DFT results

HSE06 hybrid DFT run on La3ZnN (P4/mmm) finished: theoretical band gap = 0.0 eV
HSE06 hybrid DFT run on Mg₂MoN₃ (C2/c, monoclinic) finished: theoretical band gap = 0.0 eV
DD-r²SCANH run on NaLi₃H₄Se₄ (P2, monoclinic) finished: theoretical band gap = 5.2 eV
DD-r²SCANH run on Ba₂CuO₂F (R-3m, rhombohedral) finished: theoretical band gap = 5.2 eV